First-principles data

| Formula | Case | Method | Remark | Result |
|---|---|---|---|---|
| oxidative addition NiCl2(g) + H2S(g) → NiH(SH)Cl2(g) | - | ωB97X-D3(BJ) | spin-contaminated; a species has a lower, rearranged form | Δ_rS(298 K, 1 bar) -124.9 J/(mol K); zero-point vibrational energy contribution to the heat of reaction 1.9 kJ mol⁻¹ |
| gas-phase reaction Hf(CH3)2Cp2 + SiH3NHSiH3 → Hf(N(SiH3)2)(CH3)Cp2 + CH4 | second reactant: a molecular model of an imide bridge; surface modeled: silicon nitride | ωB97X-D3(BJ) | - | Δ_rS(298 K, 1 bar) -49.9 J/(mol K) |
| gas-phase ligand exchange IrCp(CO)2 + AlCl3 → IrCl(CO)2 + AlCpCl2 | - | ωB97X-D3(BJ) | - | Δ_rS(298 K, 1 bar) 29.7 J/(mol K) |
| vapor-phase ligand metathesis of Nb(CH3)3Cl2 with Zn(C2H5)2 giving Nb(C2H5)(CH3)2Cl2 and Zn(C2H5)(CH3) | - | ωB97X-D3(BJ) | - | Δ_rS(298 K, 1 bar) 12.9 J/(mol K); zero-point vibrational energy contribution to the heat of reaction 0.4 kJ mol⁻¹ |
| reaction of SiH2I2 with HN(CH3)2 to form SiH2IN(CH3)2 and HI in the gas phase | - | ωB97X-D3(BJ) | - | Δ_rS(298 K, 1 bar) -19.1 J/(mol K); zero-point vibrational energy contribution to the heat of reaction -12.6 kJ mol⁻¹ |
| reaction of NbCl4I with HI to form NbCl3I2 and HCl in the gas phase | - | ωB97X-D3(BJ) | - | Δ_rS(298 K, 1 bar) -2.6 J/(mol K); zero-point vibrational energy contribution to the heat of reaction 1.9 kJ mol⁻¹ |
| gas-phase ligand exchange Pt(CH3)3Cp + AlCl3 → Pt(CH3)2CpCl + Al(CH3)Cl2 | - | ωB97X-D3(BJ) | - | Δ_rS(298 K, 1 bar) 6.2 J/(mol K); zero-point vibrational energy contribution to the heat of reaction -2.4 kJ mol⁻¹ |
| gas-phase insertion MoCp2Cl2 + SiH2 → Mo(SiH2Cl)Cp2Cl | - | ωB97X-D3(BJ) | - | Δ_rS(298 K, 1 bar) -185.0 J/(mol K); zero-point vibrational energy contribution to the heat of reaction 19.9 kJ mol⁻¹ |
| reaction of CoCl2 with H2O2 to form Co(OOH)Cl and HCl in the gas phase | - | ωB97X-D3(BJ) | - | Δ_rS(298 K, 1 bar) 7.0 J/(mol K); zero-point vibrational energy contribution to the heat of reaction -11.4 kJ mol⁻¹ |
| gas-phase ligand exchange MoO2(acac)2 + SiH2Cl2 → MoO2(acac)Cl + SiH2ClOC(CH3)(CHC(CH3)(O)) | acac: acetylacetonate | ωB97X-D3(BJ) | - | Δ_rS(298 K, 1 bar) 28.7 J/(mol K); zero-point vibrational energy contribution to the heat of reaction 1.8 kJ mol⁻¹ |
| oxidative addition Ru(CH2CHCH2)2(g) + SiH2Cl2(g) → Ru(CH2CHCH2)2(SiH2Cl)Cl(g) | - | ωB97X-D3(BJ) | a species has a lower, rearranged form | Δ_rS(298 K, 1 bar) -184.9 J/(mol K); zero-point vibrational energy contribution to the heat of reaction 12.8 kJ mol⁻¹ |
| gas-phase abstraction Ru(Me-amd)2(CO)2 + H → Ru(CH3NC(CH3)NCH2)(Me-amd)(CO)2 + H2 | Me-amd: N,N'-dimethylacetamidinate | ωB97X-D3(BJ) | - | Δ_rS(298 K, 1 bar) 9.2 J/(mol K) |
| the gas-phase oxidative addition Ir(acac)(CO)2 + H2S → IrH(acac)(SH)(CO)2 | acac: acetylacetonate | ωB97X-D3(BJ) | - | Δ_rS(298 K, 1 bar) -145.4 J/(mol K); zero-point vibrational energy contribution to the heat of reaction 8.5 kJ mol⁻¹ |
| reaction of SiBr2(OH)2 with H2O to form SiBr(OH)3 and HBr in the gas phase | - | ωB97X-D3(BJ) | - | Δ_rS(298 K, 1 bar) -8.5 J/(mol K); zero-point vibrational energy contribution to the heat of reaction -5.3 kJ mol⁻¹ |
| gas-phase protolysis TiCpCl3 + CH3OH → Ti(CH3O)CpCl2 + HCl | - | ωB97X-D3(BJ) | - | Δ_rS(298 K, 1 bar) -30.5 J/(mol K) |
| reaction of WCl4F with HF to form WCl3F2 and HCl in the gas phase | - | ωB97X-D3(BJ) | - | Δ_rS(298 K, 1 bar) 2.8 J/(mol K); zero-point vibrational energy contribution to the heat of reaction -3.9 kJ mol⁻¹ |
| vapor-phase ligand metathesis of TiI4 with GeH4 giving TiHI3 and GeH3I | - | ωB97X-D3(BJ) | - | Δ_rS(298 K, 1 bar) 41.1 J/(mol K); zero-point vibrational energy contribution to the heat of reaction -1.1 kJ mol⁻¹ |
| gas-phase ligand exchange Ru(acac)2(CO)2 + AlH3 → RuH(acac)(CO)2 + AlH2(acac) | acac: acetylacetonate | ωB97X-D3(BJ) | - | Δ_rS(298 K, 1 bar) 37.2 J/(mol K); zero-point vibrational energy contribution to the heat of reaction 9.6 kJ mol⁻¹ |
| vapor-phase ligand metathesis of TiF4 with Ga(CH3)3 giving Ti(CH3)F3 and Ga(CH3)2F | - | ωB97X-D3(BJ) | - | Δ_rS(298 K, 1 bar) 23.5 J/(mol K); zero-point vibrational energy contribution to the heat of reaction -1.8 kJ mol⁻¹ |
| vapor-phase ligand metathesis of TaI5 with GeH4 giving TaHI4 and GeH3I | - | ωB97X-D3(BJ) | - | Δ_rS(298 K, 1 bar) 30.5 J/(mol K); zero-point vibrational energy contribution to the heat of reaction 3.4 kJ mol⁻¹ |
| oxidative addition RhCl(CO)2(g) + H2S(g) → RhH(SH)Cl(CO)2(g) | - | ωB97X-D3(BJ) | - | Δ_rS(298 K, 1 bar) -153.4 J/(mol K); zero-point vibrational energy contribution to the heat of reaction 7.9 kJ mol⁻¹ |
| the gas-phase abstraction ReCl5 + SiCl3 → ReCl4 + SiCl4 | - | ωB97X-D3(BJ) | - | Δ_rS(298 K, 1 bar) -4.3 J/(mol K); zero-point vibrational energy contribution to the heat of reaction 0.6 kJ mol⁻¹ |
| gas-phase oxidative addition of CH3CH2I to Ir(Me-amd)(CO)2, giving Ir(Me-amd)(C2H5)I(CO)2 | Me-amd: N,N'-dimethylacetamidinate | ωB97X-D3(BJ) | the path may end in a higher isomer of the product | Δ_rS(298 K, 1 bar) -190.9 J/(mol K); zero-point vibrational energy contribution to the heat of reaction 5.9 kJ mol⁻¹ |
| gas-phase protolysis Ni(EtCp)2 + HI → Ni(EtCp)I + EtCpH | EtCpH: 1-ethylcyclopentadiene | ωB97X-D3(BJ) | - | Δ_rS(298 K, 1 bar) 49.9 J/(mol K); zero-point vibrational energy contribution to the heat of reaction 12.8 kJ mol⁻¹ |